Simulation summary

| Compound | Case | Method | Remark | ΔE_seg from a substitutional site in bulk RuAl (negative = attractive) [eV] |
|---|---|---|---|---|
| W substituting for Ru at the Σ3 (112)[1-10] symmetric tilt grain boundary in CsCl-type RuAl | substituting on the most compressed Ru site, one solute atom per 0.87 nm² | DFT-r2SCAN | not checked against measurements; the host has moments that may be an artifact | -0.05 |